compound  space group  system  functional  result
TiNb2Ru3  P4/mmm  -  PET-OMat-S (machine-learned potential)  lowest optical phonon at the zone centre (negative if imaginary) 37.14 cm⁻¹
BaPbHgO2Br2  Cm  -  r²SCAN  lowest optical phonon at the zone centre (negative if imaginary) 46.45 cm⁻¹; mean electronic relative permittivity 4.335; long-wavelength refractive index (mean over directions) 2.082
Mg2Zr2Ag  I4/mmm  -  GGA-PBEsol  lowest optical phonon at the zone centre (negative if imaginary) 75.93 cm⁻¹
Ba4BiSb3O10  P1  -  r²SCAN  lowest optical phonon at the zone centre (negative if imaginary) 37.70 cm⁻¹; mean electronic relative permittivity 4.561; long-wavelength refractive index (mean over directions) 2.136
Hf2NbV5S12  P1  under biaxial strain of +1.2% in the (001) plane  MACE-MPA-0 (machine-learned potential)  lowest optical phonon at the zone centre (negative if imaginary) 38.60 cm⁻¹
ScPtPd2  P4/mmm  pressurized to 10 GPa  PET-OMat-S (machine-learned potential)  lowest optical phonon at the zone centre (negative if imaginary) 136.7 cm⁻¹
BaPdZn2Si  I4mm  shear strain of +1.5% between the [110] and [001] directions  r²SCAN  lowest optical phonon at the zone centre (negative if imaginary) 78.65 cm⁻¹
Li6YLuSb4  C2/m  -  GGA-PBEsol  lowest optical phonon at the zone centre (negative if imaginary) 57.35 cm⁻¹